Computed values

Formula & Space group & Method & Remark & top zone-centre optical mode [1/cm] \\
\hline
antifluorite dirubidium selenide & Fm-3m & r²SCAN & without LO-TO splitting & 101 \\